According to r²SCAN, MnY2S4 (Cmc21, no. 36) (remark: not the ground state) has a largest local magnetic moment (spin contribution) of 4.472 Bohr magnetons.
At the GGA-PBEsol level, O-site N (1-fold site) in copper(II) selenate (Pnma, no. 62) (1-in-32 replacement) shows a largest local magnetic moment (spin contribution) of 0.701 Bohr magnetons.
According to BEEF-vdW, neutral interstitial H in ordered Cd0.4Zn0.6Te (Cm, no. 8) (supercell size: 30 atoms) (remark: doubtful: differences from other cells or methods may come from unequal k-meshes, smearings or other settings) has a largest local magnetic moment (spin contribution) of 0.203 Bohr magnetons.
At the r²SCAN+rVV10 level, the (101) surface plane of MnTl2Cl2Br4 (I4/mmm, no. 139) (11.4 Å thick layer) shows a largest local magnetic moment (spin contribution) of 3.098 Bohr magnetons.